Simulation summary

Task: estimate the r2SCAN result for Co5ZrHf4(110) [No. 123] (6.6 Å film) (remark: doubtful).
Answer: electronic DOS in a window of about ±0.2 eV centered on the Fermi energy 0.676 states/eV per atom

Q: What does r2SCAN give for Sn2AgPd2 [No. 164]?
A: The electronic DOS in a window of about ±0.2 eV centered on the Fermi energy is 0.291 states/eV per atom.

Q: What does r2SCAN give for In2Ni(010) [No. 70] (9.4 Å film)?
A: The electronic DOS in a window of about ±0.2 eV centered on the Fermi energy is 0.449 states/eV per atom.

Task: estimate the PBEsol result for the (110) surface of Ni3Bi2Te2 [C2/m] (11.3 Å film).
Answer: electronic DOS in a window of about ±0.2 eV centered on the Fermi energy 0.552 states/eV per atom

Q: What does MS-B86bl give for a slab model of the (100) surface of Rh5V4 (about 8 Å thick ({110} on the underlying cubic axes), with Ir for the outermost Rh)?
A: The electronic DOS in a window of about ±0.2 eV centered on the Fermi energy is 1.028 states/eV per atom.

Q: What does OFR2 give for Ag2Au7(0001) [No. 162] (14.2 Å film)?
A: The electronic DOS in a window of about ±0.2 eV centered on the Fermi energy is 0.286 states/eV per atom.

Q: What does r2SCAN give for Sn4Zn(110) [No. 68] (11.3 Å film)?
A: The electronic DOS in a window of about ±0.2 eV centered on the Fermi energy is 0.368 states/eV per atom.

Task: estimate the PBEsol result for HfSc5N6(010) [No. 12] (14.2 Å film).
Answer: electronic DOS in a window of about ±0.2 eV centered on the Fermi energy 0.169 states/eV per atom

Task: estimate the HSE06 result for GaTi2(001) [No. 63] (9.1 Å film).
Answer: electronic DOS in a window of about ±0.2 eV centered on the Fermi energy 0.955 states/eV per atom

Task: estimate the HSE12 result for AgCo(11-20) [No. 156] (4.0 Å film) (remark: doubtful: the cells may be in different spin or electronic states, so their differences needn't come from the stated change).
Answer: electronic DOS in a window of about ±0.2 eV centered on the Fermi energy 0.203 states/eV per atom, spin polarization near the Fermi level 16.33 % and largest single-site spin moment (m_max) 2.392 Bohr magnetons

Q: What does HSE06 give for a slab model of the (100) surface of Al2Ba3GeSi (about 11 Å thick (on the ordered crystal's own axes), with Zn for the outermost Al)?
A: The electronic DOS in a window of about ±0.2 eV centered on the Fermi energy is 0.547 states/eV per atom.

Task: estimate the HSE06 result for AlAuNiZr(10-10) [No. 164] (7.4 Å film).
Answer: electronic DOS in a window of about ±0.2 eV centered on the Fermi energy 0.520 states/eV per atom

Task: estimate the PBEsol result for HgAsP [No. 156].
Answer: electronic DOS in a window of about ±0.2 eV centered on the Fermi energy 0.164 states/eV per atom, mean Fermi speed 6.367 10⁵ m/s, isotropic shear modulus μ (Hill approximation) 9.42 GPa, aggregate Young's modulus Y (VRH) 24.13 GPa, elastic tensor component C11 91.98 GPa and elastic tensor component C12 21.90 GPa

Task: estimate the r2SCAN result for Ru5V4Sc(101) [No. 123] (11.8 Å film).
Answer: electronic DOS in a window of about ±0.2 eV centered on the Fermi energy 0.857 states/eV per atom

Q: What does HSE06 give for NbTa2SiC4(11-20) [No. 156] (8.2 Å film)?
A: The electronic DOS in a window of about ±0.2 eV centered on the Fermi energy is 0.255 states/eV per atom.

Q: What does r²SCAN+SOC give for CaBa5 [No. 189]?
A: The electronic DOS in a window of about ±0.2 eV centered on the Fermi energy is 1.476 states/eV per atom.